Task: estimate the r2SCAN result for Ba<sub>2</sub>PbAs<sub>2</sub> [Cmc2<sub>1</sub>].
Answer: hole mass (harmonic mean over directions) 0.295 m_e

Task: estimate the PBE result for Ga<sub>2</sub>LuAlO<sub>6</sub> [R3] (uniaxial strain ∥ [0001]: +2%, transverse dimensions constant).
Answer: hole mass (harmonic mean over directions) 2.148 m_e, energy relative to the unstrained cell 3.060 meV/atom and uniaxial stress, positive in tension 4.925 GPa

Task: estimate the LDA result for ZrTiN<sub>2</sub>Cl<sub>2</sub> [Pmm2] (remark: doubtful).
Answer: hole mass (harmonic mean over directions) 0.424 m_e

Q: What does PBE give for K<sub>3</sub>Cu<sub>3</sub>As<sub>2</sub> [R-3m] (-1.5% (0001) biaxial strain)?
A: The hole mass (harmonic mean over directions) is 0.872 m_e, the energy relative to the unstrained cell is 1.675 meV/atom and the mean in-plane stress, positive in tension is -0.645 GPa.

Task: estimate the PBE result for Sr2HgB2O6 [R-3m] (on the lattice of Ba2HgB2O6) (remark: doubtful).
Answer: hole mass (harmonic mean over directions) 1.538 m_e

Task: estimate the vdW-DF-C09 result for AsSbSeTe<sub>2</sub> [R3m] (remark: doubtful: the gap is so narrow that the bands may be inverted).
Answer: hole mass (harmonic mean over directions) 0.102 m_e

Q: What does PBE+D3(BJ) give for ordered WSe<sub>0.25</sub>S<sub>1.75</sub> [Cm] (-2.4% (100) biaxial strain)?
A: The hole mass (harmonic mean over directions) is 0.777 m_e, the energy relative to the unstrained cell is 19.98 meV/atom and the mean in-plane stress, positive in tension is -7.709 GPa.

Q: What does r2SCAN give for NaAgS [I4/mmm]?
A: The hole mass (harmonic mean over directions) is 1.104 m_e.

Task: estimate the PBEsol result for InScAl<sub>2</sub>O<sub>6</sub> [Imm2] (remark: doubtful).
Answer: hole mass (harmonic mean over directions) 1.371 m_e

Q: What does PBEsol give for LiNbO3-type ZnGeO<sub>3</sub> [R3c]?
A: The hole mass (harmonic mean over directions) is 2.452 m_e.

Measurements on CdS (P63mc) find a hole mass of 0.8 m_e (wurtzite).
Q: What does LDA give for wurtzite CdS?
A: The hole mass (harmonic mean over directions) is 0.297 m_e.

Q: What does PBE give for wurtzite MgTe [P63mc] (+1.5% biaxial strain in the (0001) plane)?
A: The hole mass (harmonic mean over directions) is 0.398 m_e, the energy relative to the unstrained cell is 2.744 meV/atom and the mean in-plane stress, positive in tension is 0.861 GPa.